Calculated properties

We ran DFT (PBEsol) on monoclinic GaAl₄Sb₅ in Cm and found that its mass density is 4.473 g/cm3, its average distance from each atom to its closest neighbor is 2.662 Å, its unit cell dimension a is 14.44 Å, its lattice constant b is 4.360 Å, its unit cell dimension c is 10.66 Å and its conventional unit-cell parameter β is 119.6 degrees.

We ran rev-vdW-DF2 on trigonal GeBiSb₃S₇ in P3m1 and found that its mass density is 5.046 g/cm3, its average distance from each atom to its closest neighbor is 2.719 Å, its unit cell dimension a is 3.922 Å, its unit cell dimension c is 21.52 Å and its average S-site bond length (first coordination sphere) is 2.790 Å.

When monoclinic RuCoPd₂Si₈ in P2/m is calculated with DFT (PBE), the mass density is 5.492 g/cm3, the average distance from each atom to its closest neighbor is 2.373 Å, the unit cell dimension a is 6.964 Å, the lattice constant b is 3.913 Å, the unit cell dimension c is 7.068 Å and the conventional unit-cell parameter β is 110.3 degrees.

We ran r2SCAN meta-GGA on tetragonal HfGeO₄ in P4̄m2 and found that its mass density is 8.328 g/cm3, its average distance from each atom to its closest neighbor is 1.931 Å, its unit cell dimension a is 3.414 Å, its unit cell dimension c is 5.391 Å and its avg. NN distance at the Ge site (4 neighbors) is 1.902 Å.

When rhombohedral Sn₂NCl in R3̄m is calculated with DFT (PBE), the mass density is 5.697 g/cm3, the average distance from each atom to its closest neighbor is 2.657 Å, the unit cell dimension a is 3.606 Å, the unit cell dimension c is 22.27 Å and the avg. NN distance at the Sn site (3 neighbors) is 2.503 Å.

When orthorhombic Rb₂YTe₂F in Cmmm is calculated with DFT (PBEsol), the mass density is 4.552 g/cm3, the average distance from each atom to its closest neighbor is 2.850 Å, the unit cell dimension a is 8.750 Å, the lattice constant b is 9.048 Å, the unit cell dimension c is 4.921 Å and the avg. NN distance at the Rb site (8 neighbors) is 3.403 Å.

When KBr in Pm-3m is calculated with DFT (PBEsol), the mass density is 3.279 g/cm3, the average distance from each atom to its closest neighbor is 3.395 Å, the unit cell dimension a is 3.921 Å and the min. NN distance for K is 3.395 Å. As measured, KBr (cubic, Fm-3m) has a density of 2.75 g/cm³ (specific gravity).

When CoIr3Ni2Si3 in P3m1 is calculated with r2SCAN meta-GGA, the mass density is 11.30 g/cm3, the average distance from each atom to its closest neighbor is 2.321 Å, the unit cell dimension a is 3.816 Å, the unit cell dimension c is 9.755 Å and the average Ir-site bond length (first coordination sphere) is 2.619 Å.

We ran rev-vdW-DF2 on monoclinic Sn₃GeS₄ in Cm and found that its mass density is 4.766 g/cm3, its average distance from each atom to its closest neighbor is 2.560 Å, its unit cell dimension a is 5.815 Å, its lattice constant b is 5.732 Å, its unit cell dimension c is 11.65 Å and its conventional unit-cell parameter β is 90.07 degrees.

When orthorhombic Sr₂BiNbO₆ in Pmm2 is calculated with DFT (PBEsol), the mass density is 5.718 g/cm3, the average distance from each atom to its closest neighbor is 2.084 Å, the unit cell dimension a is 3.977 Å, the lattice constant b is 7.819 Å, the unit cell dimension c is 5.353 Å and the avg. NN distance at the Sr site (8 neighbors) is 2.758 Å.

We ran DFT (PBE) on PtPd3Ge2Si2 in Amm2 and found that its mass density is 9.642 g/cm3, its average distance from each atom to its closest neighbor is 2.525 Å, its unit cell dimension a is 3.475 Å, its lattice constant b is 6.927 Å, its unit cell dimension c is 10.24 Å and its average Pd-site bond length (first coordination sphere) is 2.714 Å.

When monoclinic W₄Se₃Te₅ in Pm is calculated with r²SCAN+D3(BJ), the mass density is 9.267 g/cm3, the average distance from each atom to its closest neighbor is 2.662 Å, the unit cell dimension a is 6.065 Å, the lattice constant b is 3.422 Å, the unit cell dimension c is 13.90 Å and the conventional unit-cell parameter β is 90.17 degrees.

When α-Ti in P6₃/mmc is calculated with DFT (PBE), the mass density is 4.583 g/cm3, the average distance from each atom to its closest neighbor is 2.876 Å, the unit cell dimension a is 2.936 Å, the unit cell dimension c is 4.647 Å and the avg. NN distance at the Ti site (12 neighbors) is 2.906 Å. In experiments on Ti (P63/mmc), the density is 4.5 g/cm³ (wire) and a = 2.95, c = 4.683 Å (α, hcp, commercially pure).

When orthorhombic CrTaS₄ in Cmmm is calculated with DFT (PBEsol), the mass density is 5.429 g/cm3, the average distance from each atom to its closest neighbor is 2.338 Å, the unit cell dimension a is 7.998 Å, the lattice constant b is 8.158 Å, the unit cell dimension c is 3.386 Å and the avg. NN distance at the S site (3 neighbors) is 2.370 Å.

We ran DFT (PBEsol) on tetragonal BAlP₂ in P4̄m2 and found that its mass density is 2.636 g/cm3, its average distance from each atom to its closest neighbor is 2.111 Å, its unit cell dimension a is 3.470 Å, its unit cell dimension c is 5.217 Å and its avg. NN distance at the B site (4 neighbors) is 2.043 Å.

We ran DFT (PBE) on Ni3Cu in Pmmm and found that its mass density is 8.964 g/cm3, its average distance from each atom to its closest neighbor is 2.479 Å, its unit cell dimension a is 2.502 Å, its lattice constant b is 3.530 Å, its unit cell dimension c is 5.026 Å and its avg. NN distance at the Ni site (12 neighbors) is 2.501 Å.